First-principles data

| Compound | Space group | Case | experiment | Method | Remark | Result |
|---|---|---|---|---|---|---|
| lanthanum niobium silicide LaNbSi | #129 | - | - | DFT (PBEsol) | - | density 6.48 g cm⁻³; decomposition energy (negative if stable) 51 meV/atom; N(E_F) 0.66 per eV per atom |
| CdI2-type hafnium diselenide | - | - | - | vdW-DF3-opt2 | - | formation enthalpy -1.33 eV atom⁻¹ |
| indium vanadium oxide In3VO6 | #148 | - | - | r2SCAN meta-GGA | - | density 6.59 g cm⁻³; decomposition energy (negative if stable) 38 meV/atom; E_coh 4.90 eV atom⁻¹ |
| K2CdGeTe4 | #121 | - | - | r2SCAN meta-GGA | - | density 4.72 g cm⁻³; decomposition energy (negative if stable) -14 meV/atom; E_coh 2.70 eV atom⁻¹ |
| barium copper telluride BaCuTe2 | #14 | - | - | r2SCAN+rVV10 | - | magnetic moment per atom 0.00 μB per atom |
| calcium aluminum oxide Ca11Al14O32 | #5 | - | - | HSE06 hybrid DFT | - | computed smallest valence-to-conduction band separation at the same k-point 4.90 eV |
| yttrium gallium telluride Y3GaTe2 | #139 | - | - | r2SCAN meta-GGA | - | formation enthalpy -1.28 eV atom⁻¹ |
| 1T-Nb2CS2 | #164 | - | - | vdW-DF3-opt2 | - | magnetic moment per atom 0.00 μB per atom |
| Cu2InAlSe3S | #1 | - | - | HSE06 hybrid DFT | - | computed smallest valence-to-conduction band separation at the same k-point 1.63 eV; computed band gap in the presence of spin-orbit coupling 1.58 eV |
| Hf-Pd-Al compound Hf3Pd3Al2 | #193 | (0001) face | - | r2SCAN meta-GGA | - | work function Φ 4.37 eV |
| CoPd | P4/mmm | (100) surface | - | r2SCAN meta-GGA | - | work function Φ 4.57 eV |
| indium tantalum oxide InTa3O9 | #11 | Mn atom occupying an In lattice site (Mn_In) | - | the study of a defect in HSE06 (with r2SCAN's lattice and size correction) | - | donor level below the CBM (HSE06) 3.44 eV; E_A − E_VBM of the defect (HSE06) 1.56 eV; HSE06 energy separation between the deepest defect level and the nearest band edge 1.56 eV |
| SrCa3O4 | Pm-3m | - | - | r2SCAN meta-GGA | without LO-TO splitting | highest-frequency Γ mode without LO–TO splitting 406 cm⁻¹ |
| scandium tin nitride Sc3SnN2 | #194 | (10-12) face | - | r2SCAN meta-GGA | - | work function Φ 3.17 eV |
| AgMg2GaS4 | Pmn21 | (110) surface | - | r2SCAN meta-GGA | on (110), next to Mg and S | energy of dissociatively adsorbed H2 with adjacent fragments, using the r²SCAN functional 1.30 eV |
| potassium perrhenate (KReO4) | #88 | - | bulk modulus 18 GPa | r2SCAN+rVV10 | - | bulk modulus K 30 GPa |
| La-Ir-Al compound La2Ir3Al | #166 | - | - | r2SCAN meta-GGA | - | volume 19.2 Å^3/atom |
| Mg-Ta-Ir compound MgTaIr2 | #139 | (100) face | - | r2SCAN meta-GGA | - | work function Φ 4.68 eV |
| LiNiVO4 | P4122 | - | - | r2SCAN+U | - | formation enthalpy -2.13 eV atom⁻¹ |
| Pr-Cu-Ga compound PrCuGa3 | #107 | - | - | r2SCAN+rVV10 | - | formation enthalpy -0.60 eV atom⁻¹ |
| Sb(BF4)F4 | #14 | - | - | r2SCAN+rVV10 | - | stabilisation energy of the self-trapped hole relative to the delocalised hole 2.05 eV; hole polaron level depth (ε_pol − E_VBM) 4.64 eV |
| VBe16Sn7Ge8As32 | #81 | - | - | r2SCAN meta-GGA | - | volume 20.9 Å^3/atom |
| Tl2MgSiSe4 | #121 | - | - | HSE06 with spin-orbit coupling where it matters, at 300 K | - | m*_DOS,h (HSE06) 1.18 m0 |
| mercury tungstate (HgWO4) | #15 | - | density 9.212 g/cm³ (monoclinic) | r2SCAN+rVV10 | - | density 9.31 g cm⁻³; decomposition energy (negative if stable) -35 meV/atom; E_coh 5.16 eV atom⁻¹ |